Relaxed structures from a DFT study of interstitial H at the As core of the Frank partial of vacancy type in GaAs (F-43m)

They can include metastable forms and reference structures, such as a clean host or a free molecule. Learned potentials proposed many of the starting structures, and made any amorphous part.

The defect in the dipole's cell (As308Ga308H, charge -1), relaxed in r2SCAN:
617
Lattice="21.3215 -21.2769 -1.8854 20.0624 21.2769 1.9412 0 0 16.0337" pbc="T T T"
Ga 26.297 -11.043 0.033
As 26.297 -8.583 0.035
Ga 28.542 -7.607 0.014
As 33.071 -7.437 0.037
Ga 7.865 -6.644 0.042
As 28.514 -5.199 0.026
Ga 24.013 -4.544 0.042
As 7.907 -4.178 0.034
Ga 30.559 -3.874 0.038
Ga 10.273 -3.625 -0.039
Ga 3.354 -2.965 0.027
As 24.098 -2.11 0.039
Ga 29.542 -1.694 0.039
Ga 26.363 -1.227 0.022
As 3.494 -0.48 0.039
As 37.709 -0.351 0.048
As 19.106 -18.342 0.089
Ga 21.495 -17.582 0.091
As 21.586 -15.119 0.072
Ga 23.946 -14.345 0.063
Ga 16.95 -14.102 0.076
As 23.976 -11.879 0.052
As 17.006 -11.637 0.069
Ga 19.352 -10.951 0.064
Ga 12.432 -10.409 0.075
As 19.383 -8.5 0.062
As 12.448 -7.957 0.085
Ga 21.707 -7.757 0.053
Ga 14.816 -7.397 0.057
Ga 35.274 -6.249 0.055
As 21.711 -5.311 0.053
As 14.847 -4.966 0.058
Ga 17.19 -4.331 0.065
As 35.281 -3.725 0.051
Ga 37.639 -2.847 0.055
As 17.241 -1.91 0.085
Ga 19.555 -1.175 0.067
Ga 12.673 -0.634 0.111
Ga 14.938 2.096 0.233
As 12.579 1.695 0.917
Ga 9.486 7.577 1.816
As 7.377 6.174 1.94
As 14.085 7.673 1.93
As 9.541 10.036 1.883
Ga 11.686 11.353 1.919
Ga 27.472 -14.299 2.037
As 27.485 -11.792 2.041
Ga 29.691 -10.613 2.02
As 29.766 -8.152 2.034
Ga 25.158 -7.768 2.042
Ga 31.891 -6.769 2.045
As 25.155 -5.315 2.044
Ga 27.413 -4.381 2.03
As 31.893 -4.261 2.042
As 4.494 -3.853 2.032
Ga 34.055 -2.923 2.049
As 27.725 -1.949 2.032
Ga 22.992 -1.25 2.048
As 7.14 -0.696 2.044
As 34.069 -0.296 2.04
Ga 4.804 0.3 2.027
Ga 38.951 0.455 2.049
Ga 31.878 0.998 2.03
As 22.987 1.177 2.044
Ga 25.296 1.95 2.033
As 4.972 2.804 2.005
As 32.158 3.479 2.02
Ga 7.381 3.595 2.002
Ga 34.543 4.034 2.022
As 25.301 4.357 2.023
As 18.529 4.526 2.039
Ga 27.647 4.923 2.02
Ga 20.82 5.303 2.022
As 34.654 6.519 2.012
As 27.725 7.356 2.005
As 20.845 7.742 1.995
Ga 30.104 7.858 2.007
Ga 23.159 8.477 1.997
Ga 16.331 8.593 1.969
As 30.127 10.311 1.998
As 23.188 10.919 1.983
As 16.308 11.035 1.95
Ga 25.528 11.598 1.988
Ga 18.613 11.869 1.966
As 25.563 14.044 1.977
As 18.638 14.325 1.955
Ga 20.978 15.102 1.966
As 21.045 17.561 1.957
As 22.679 -18.412 2.098
Ga 17.94 -17.49 2.093
As 25.126 -15.156 2.068
As 18.066 -15.012 2.08
Ga 20.429 -14.279 2.078
As 20.485 -11.815 2.068
As 13.55 -11.339 2.069
Ga 22.823 -11.049 2.058
Ga 15.903 -10.719 2.073
As 22.847 -8.589 2.055
As 15.926 -8.27 2.073
As 8.959 -7.58 2.05
Ga 18.272 -7.625 2.067
Ga 11.308 -6.975 2.059
As 18.296 -5.187 2.069
As 11.323 -4.496 2.061
Ga 20.61 -4.456 2.06
Ga 13.731 -4.135 2.067
Ga 6.88 -3.192 2.051
As 20.685 -2.019 2.061
As 13.709 -1.741 2.076
Ga 16.08 -1.083 2.08
As 16.257 1.312 2.095
Ga 18.523 2.097 2.059
Ga 13.978 5.279 2.133
As 11.567 4.786 2.572
As 12.737 1.503 3.381
As 10.847 6.915 3.712
Ga 12.896 8.301 3.921
As 12.894 10.732 3.929
As 15.15 14.26 3.945
As 17.503 17.602 3.948
As 19.965 20.874 3.945
Ga 26.287 -11.044 4.046
As 26.29 -8.582 4.049
As 12.451 -7.943 4.042
Ga 28.522 -7.58 4.033
As 33.076 -7.449 4.048
As 28.502 -5.181 4.041
Ga 30.556 -3.871 4.044
Ga 3.349 -2.968 4.027
Ga 29.539 -1.692 4.018
Ga 26.365 -1.234 4.047
As 3.486 -0.484 4
Ga 1.154 0.392 3.994
As 30.539 0.502 4.039
Ga 35.361 0.522 4.036
As 26.397 1.148 4.047
Ga 21.858 2.018 4.049
Ga 15.042 2.128 4.021
As 8.546 2.6 4.038
As 35.619 3.052 4.031
Ga 3.752 3.643 3.99
As 28.737 4.115 4.043
As 21.911 4.452 4.034
Ga 31.125 4.478 4.038
Ga 24.219 5.19 4.041
Ga 17.431 5.352 4.046
As 31.212 6.934 4.017
Ga 33.577 7.48 4.019
As 24.272 7.619 4.002
As 17.437 7.785 3.99
Ga 26.612 8.271 3.988
Ga 19.733 8.587 4
As 26.643 10.703 3.986
As 19.748 11.034 3.977
Ga 29.018 11.241 3.997
Ga 15.133 11.783 3.955
Ga 22.074 11.792 3.985
As 22.117 14.246 3.973
Ga 24.47 14.956 3.983
Ga 17.468 15.133 3.957
Ga 19.871 18.398 3.955
As 19.108 -18.343 4.1
Ga 21.497 -17.586 4.103
As 21.586 -15.122 4.085
Ga 23.946 -14.349 4.075
Ga 16.948 -14.108 4.082
As 23.97 -11.881 4.064
As 17.005 -11.643 4.075
Ga 19.352 -10.952 4.073
Ga 12.439 -10.396 4.058
As 19.384 -8.501 4.07
Ga 21.708 -7.758 4.061
Ga 14.815 -7.377 4.085
Ga 7.866 -6.655 4.06
Ga 35.276 -6.252 4.059
As 21.713 -5.312 4.062
As 14.839 -4.942 4.095
Ga 24.015 -4.546 4.051
Ga 17.188 -4.329 4.075
As 7.904 -4.192 4.064
As 35.282 -3.727 4.051
Ga 37.639 -2.846 4.062
As 24.098 -2.111 4.054
As 17.244 -1.908 4.065
Ga 19.556 -1.168 4.055
Ga 12.689 -0.802 4.115
As 37.709 -0.35 4.052
Ga 8.232 0.093 4.142
As 19.558 1.264 4.09
As 15.168 4.519 4.085
Ga 10.27 -3.659 4.165
Ga 11.014 3.104 4.25
As 10.339 -1.242 4.803
Ga 28.613 1.824 4.8
Ga 9.55 7.364 5.817
As 9.599 9.907 5.847
As 7.353 6.144 5.909
As 13.998 7.538 5.947
Ga 11.685 11.333 5.93
As 27.495 -11.806 6.041
Ga 29.72 -10.657 5.972
As 29.778 -8.178 6.015
Ga 31.891 -6.769 6.044
Ga 27.414 -4.375 6.049
As 31.891 -4.256 6.049
As 4.466 -3.861 6.039
As 27.745 -1.946 6.049
As 34.13 -0.327 6.048
Ga 4.662 0.326 6.023
Ga 31.937 0.875 6.039
Ga 25.222 1.912 6.04
As 4.949 2.81 5.993
As 32.155 3.414 6.03
Ga 7.369 3.595 6.014
Ga 34.528 4.024 6.034
As 25.341 4.34 6.027
Ga 27.672 5.058 6.024
Ga 20.81 5.293 6.042
As 34.652 6.511 6.025
As 27.712 7.455 6.012
As 20.858 7.734 5.999
Ga 30.108 7.881 6.015
Ga 16.25 8.524 5.987
Ga 23.169 8.479 6.004
As 30.134 10.331 6.007
As 23.19 10.918 5.99
As 16.285 10.987 5.965
Ga 25.534 11.58 5.997
Ga 18.592 11.846 5.977
As 25.565 14.03 5.989
As 18.627 14.308 5.965
Ga 20.968 15.093 5.973
As 21.039 17.555 5.962
As 22.69 -18.41 6.112
Ga 17.938 -17.488 6.101
As 25.141 -15.155 6.08
As 18.064 -15.009 6.089
Ga 20.426 -14.278 6.086
Ga 27.501 -14.317 6.053
As 20.483 -11.813 6.078
As 13.54 -11.319 6.076
Ga 22.821 -11.046 6.069
Ga 15.902 -10.733 6.079
As 22.846 -8.586 6.066
As 15.928 -8.29 6.076
Ga 25.156 -7.763 6.054
As 8.976 -7.586 6.064
Ga 18.271 -7.629 6.075
Ga 11.359 -7.098 6.073
As 25.155 -5.311 6.056
As 18.291 -5.193 6.077
As 11.409 -4.672 6.078
Ga 20.605 -4.462 6.066
Ga 13.74 -4.011 6.096
Ga 6.833 -3.182 6.053
Ga 34.071 -2.941 6.055
As 20.657 -2.026 6.068
As 13.847 -1.564 6.129
Ga 22.968 -1.26 6.056
Ga 16.196 -1.034 6.082
As 6.911 -0.662 6.072
Ga 38.958 0.453 6.059
As 22.941 1.167 6.051
As 16.05 1.37 6.127
Ga 18.384 2.112 6.077
As 18.51 4.537 6.068
Ga 13.885 5.087 6.071
As 12.115 3.424 6.373
As 10.364 -1.19 7.335
Ga 28.614 1.826 7.273
As 10.711 6.894 7.857
Ga 12.822 8.232 7.934
As 12.881 10.689 7.937
Ga 28.543 -7.609 8.033
As 28.515 -5.2 8.044
As 7.912 -4.176 8.048
Ga 10.275 -3.617 7.976
Ga 3.354 -2.963 8.044
Ga 26.362 -1.226 8.04
Ga 8.292 0.203 7.963
Ga 1.16 0.394 8.033
As 30.537 0.503 8.038
As 26.397 1.154 8.035
As 8.587 2.808 8.024
As 35.619 3.05 8.038
Ga 3.771 3.643 8.002
As 28.735 4.121 8.012
As 21.926 4.449 8.039
Ga 31.125 4.479 8.018
Ga 24.229 5.189 8.015
As 31.212 6.936 8.017
Ga 33.573 7.493 8.023
As 24.271 7.618 8.014
As 17.448 7.784 7.986
Ga 26.611 8.269 8.033
Ga 19.742 8.584 7.994
As 26.641 10.7 8.012
As 19.75 11.031 7.982
Ga 29.014 11.239 8.012
Ga 15.112 11.775 7.958
Ga 22.074 11.789 7.99
As 22.111 14.242 7.98
As 15.145 14.259 7.953
Ga 24.46 14.95 7.986
Ga 17.464 15.135 7.964
As 17.505 17.605 7.956
Ga 19.877 18.402 7.965
As 19.989 20.878 7.956
As 19.106 -18.342 8.106
Ga 21.495 -17.582 8.109
As 21.587 -15.119 8.09
Ga 23.947 -14.344 8.081
Ga 16.95 -14.102 8.093
As 23.977 -11.879 8.069
As 17.006 -11.638 8.087
Ga 19.352 -10.95 8.082
Ga 26.298 -11.044 8.051
Ga 12.433 -10.409 8.092
As 26.298 -8.584 8.053
As 19.383 -8.5 8.079
As 12.449 -7.956 8.101
Ga 21.707 -7.756 8.07
Ga 14.815 -7.393 8.073
As 33.072 -7.44 8.052
Ga 7.867 -6.643 8.059
Ga 35.274 -6.25 8.07
As 21.711 -5.31 8.07
As 14.846 -4.96 8.073
Ga 24.012 -4.544 8.059
Ga 17.19 -4.327 8.082
Ga 30.558 -3.874 8.055
As 35.281 -3.726 8.067
Ga 37.638 -2.847 8.072
As 24.097 -2.109 8.057
As 17.238 -1.907 8.103
Ga 29.541 -1.694 8.054
Ga 19.554 -1.173 8.084
Ga 12.683 -0.6 8.099
As 3.494 -0.478 8.056
As 37.708 -0.351 8.065
Ga 35.361 0.521 8.061
As 19.563 1.258 8.051
Ga 21.862 2.016 8.056
Ga 10.671 4.386 8.087
As 15.113 4.525 8.106
Ga 17.386 5.355 8.074
Ga 14.948 2.123 8.225
As 12.592 1.741 8.865
Ga 9.492 7.564 9.836
As 14.086 7.665 9.938
As 9.545 10.027 9.9
Ga 11.686 11.349 9.931
Ga 29.698 -10.621 10.039
Ga 27.413 -4.381 10.047
As 4.499 -3.848 10.048
As 27.725 -1.949 10.049
As 7.152 -0.683 10.048
Ga 4.809 0.304 10.04
Ga 31.878 0.998 10.047
As 4.971 2.807 10.02
As 32.158 3.479 10.037
Ga 7.377 3.603 10.009
Ga 34.543 4.034 10.039
As 25.301 4.358 10.041
Ga 27.647 4.923 10.037
Ga 20.83 5.304 10.04
As 7.374 6.177 9.956
As 34.654 6.519 10.029
As 27.726 7.356 10.022
As 20.848 7.743 10.01
Ga 30.105 7.857 10.024
Ga 23.162 8.479 10.014
Ga 16.33 8.591 9.98
As 30.128 10.311 10.015
As 23.19 10.921 9.999
As 16.308 11.033 9.966
Ga 25.53 11.6 10.005
Ga 18.613 11.869 9.982
As 25.565 14.046 9.994
As 18.639 14.325 9.971
Ga 20.979 15.102 9.983
As 21.046 17.561 9.974
As 22.682 -18.411 10.115
Ga 17.94 -17.49 10.11
As 25.128 -15.156 10.086
As 18.066 -15.012 10.098
Ga 20.429 -14.28 10.095
Ga 27.474 -14.299 10.056
As 20.485 -11.815 10.085
As 27.488 -11.793 10.06
As 13.55 -11.338 10.086
Ga 22.823 -11.049 10.075
Ga 15.902 -10.718 10.09
As 22.847 -8.589 10.072
As 15.925 -8.267 10.089
As 29.769 -8.158 10.053
Ga 25.158 -7.768 10.059
As 8.961 -7.58 10.066
Ga 18.272 -7.623 10.083
Ga 11.309 -6.973 10.074
Ga 31.893 -6.772 10.061
As 25.155 -5.315 10.061
As 18.294 -5.185 10.087
As 11.325 -4.494 10.074
Ga 20.609 -4.455 10.077
As 31.894 -4.264 10.058
Ga 13.731 -4.12 10.079
Ga 6.886 -3.184 10.061
Ga 34.055 -2.925 10.066
As 20.683 -2.017 10.079
As 13.699 -1.725 10.082
Ga 22.99 -1.249 10.065
Ga 16.074 -1.076 10.097
As 34.068 -0.297 10.057
Ga 38.951 0.455 10.066
As 22.985 1.178 10.062
As 16.25 1.319 10.104
Ga 25.295 1.951 10.05
Ga 18.519 2.096 10.077
As 18.543 4.525 10.052
Ga 13.98 5.267 10.122
As 11.559 4.766 10.466
As 12.757 1.472 11.397
As 10.855 6.872 11.723
Ga 12.882 8.294 11.916
As 12.892 10.729 11.942
Ga 28.522 -7.581 12.048
Ga 3.352 -2.966 12.044
Ga 29.54 -1.693 12.035
As 3.49 -0.483 12.015
Ga 1.157 0.393 12.01
Ga 15.045 2.12 12.044
As 8.538 2.596 12.046
As 35.619 3.052 12.048
Ga 3.756 3.643 12.009
As 31.213 6.934 12.034
Ga 33.577 7.48 12.035
As 24.271 7.619 12.019
As 17.439 7.788 12.004
Ga 26.612 8.271 12.005
Ga 19.736 8.589 12.014
As 26.643 10.704 12.003
As 19.75 11.036 11.993
Ga 29.019 11.241 12.014
Ga 15.131 11.782 11.968
Ga 22.076 11.794 12
As 22.12 14.249 11.99
As 15.15 14.26 11.961
Ga 24.473 14.96 11.999
Ga 17.468 15.134 11.973
As 17.503 17.602 11.964
Ga 19.871 18.398 11.972
As 19.965 20.874 11.962
As 19.109 -18.343 12.117
Ga 21.498 -17.586 12.12
As 21.587 -15.122 12.102
Ga 23.947 -14.349 12.093
Ga 16.947 -14.107 12.099
As 23.97 -11.882 12.081
As 17.005 -11.642 12.091
Ga 19.352 -10.952 12.089
Ga 26.287 -11.045 12.063
Ga 12.439 -10.395 12.075
As 26.29 -8.583 12.065
As 19.383 -8.501 12.086
As 12.45 -7.943 12.058
Ga 21.708 -7.758 12.077
Ga 14.814 -7.374 12.1
As 33.078 -7.449 12.064
Ga 7.866 -6.657 12.073
Ga 35.277 -6.25 12.075
As 21.713 -5.312 12.078
As 28.503 -5.181 12.057
As 14.836 -4.937 12.109
Ga 24.014 -4.546 12.067
Ga 17.186 -4.326 12.092
As 7.903 -4.194 12.075
Ga 30.557 -3.872 12.06
As 35.282 -3.726 12.067
Ga 37.639 -2.846 12.079
As 24.098 -2.111 12.071
As 17.239 -1.906 12.082
Ga 19.553 -1.167 12.073
Ga 26.365 -1.234 12.064
Ga 12.686 -0.817 12.145
As 37.709 -0.349 12.069
As 30.539 0.502 12.056
Ga 35.361 0.522 12.053
As 26.397 1.148 12.063
As 19.554 1.264 12.109
Ga 21.856 2.018 12.067
Ga 11.005 3.061 12.093
As 28.737 4.115 12.06
As 15.181 4.515 12.077
As 21.912 4.452 12.055
Ga 31.125 4.478 12.055
Ga 24.22 5.19 12.06
Ga 17.444 5.354 12.053
Ga 10.27 -3.665 12.179
Ga 8.235 0.085 12.157
As 10.337 -1.252 12.823
Ga 28.613 1.824 12.816
Ga 9.561 7.353 13.84
As 7.357 6.144 13.929
As 9.608 9.898 13.868
Ga 11.688 11.333 13.946
Ga 29.72 -10.657 13.985
As 29.778 -8.178 14.03
Ga 4.664 0.323 14.039
As 4.961 2.808 14.011
As 32.155 3.414 14.047
Ga 7.383 3.602 14.04
As 25.341 4.34 14.045
Ga 27.672 5.058 14.042
As 34.651 6.511 14.042
As 27.711 7.455 14.029
As 14.008 7.614 13.965
As 20.855 7.734 14.017
Ga 30.108 7.881 14.032
Ga 23.167 8.478 14.021
Ga 16.274 8.553 14.003
As 30.134 10.332 14.024
As 23.189 10.917 14.007
As 16.291 11.007 13.982
Ga 25.533 11.579 14.013
Ga 18.599 11.855 13.994
As 25.564 14.029 14.006
As 18.631 14.315 13.982
Ga 20.972 15.097 13.989
As 21.041 17.558 13.979
As 22.694 -18.41 14.128
Ga 17.938 -17.488 14.117
As 25.142 -15.157 14.097
As 18.064 -15.009 14.106
Ga 20.425 -14.278 14.102
Ga 27.502 -14.318 14.073
As 20.483 -11.814 14.094
As 27.496 -11.807 14.058
As 13.54 -11.319 14.092
Ga 22.82 -11.046 14.085
Ga 15.901 -10.733 14.095
As 22.846 -8.586 14.082
As 15.927 -8.288 14.091
Ga 25.156 -7.763 14.07
As 8.974 -7.586 14.08
Ga 18.27 -7.629 14.091
Ga 11.358 -7.101 14.09
Ga 31.892 -6.769 14.06
As 25.156 -5.311 14.071
As 18.291 -5.194 14.092
As 11.407 -4.676 14.095
Ga 20.605 -4.462 14.082
Ga 27.414 -4.375 14.065
As 31.891 -4.256 14.066
Ga 13.739 -4.018 14.116
As 4.464 -3.865 14.055
Ga 6.831 -3.19 14.066
Ga 34.071 -2.941 14.072
As 20.657 -2.027 14.084
As 27.746 -1.946 14.063
Ga 22.968 -1.261 14.072
Ga 16.19 -1.038 14.102
As 6.908 -0.673 14.081
As 34.13 -0.327 14.065
Ga 38.96 0.453 14.076
Ga 31.937 0.875 14.056
As 22.942 1.166 14.067
Ga 25.222 1.911 14.056
Ga 18.381 2.112 14.098
Ga 34.528 4.024 14.05
As 18.503 4.537 14.086
Ga 14.015 5.205 14.07
Ga 20.806 5.292 14.061
As 13.842 -1.573 14.16
As 16.044 1.368 14.156
As 11.942 3.868 14.219
H 12.672 2.567 14.493
Ga 28.614 1.826 15.29
As 10.356 -1.199 15.358
As 10.721 6.884 15.891
Ga 8.273 0.18 15.99
Ga 1.161 0.394 16.049
As 8.589 2.783 16.049
Ga 3.776 3.641 16.018
As 28.736 4.121 16.029
Ga 31.125 4.479 16.034
Ga 24.226 5.189 16.033
As 31.212 6.936 16.034
Ga 33.573 7.494 16.04
As 24.269 7.618 16.031
As 17.442 7.78 16.005
Ga 12.813 8.248 15.97
Ga 19.738 8.58 16.012
As 12.882 10.702 15.957
As 26.64 10.699 16.029
As 19.748 11.028 15.999
Ga 29.012 11.239 16.028
Ga 15.114 11.783 15.978
Ga 22.072 11.786 16.008
As 22.109 14.24 15.997
As 15.147 14.265 15.971
Ga 24.458 14.947 16.003
Ga 17.466 15.139 15.982
As 17.507 17.608 15.973
Ga 19.878 18.404 15.982
As 19.991 20.879 15.972
As 30.537 0.503 16.055
Ga 35.362 0.521 16.078
As 26.398 1.154 16.051
As 19.564 1.257 16.068
Ga 21.863 2.015 16.072
As 35.619 3.05 16.054
As 21.921 4.448 16.057
As 15.084 4.507 16.136
Ga 17.37 5.347 16.092
Ga 26.61 8.268 16.05
Ga 10.607 4.38 16.281
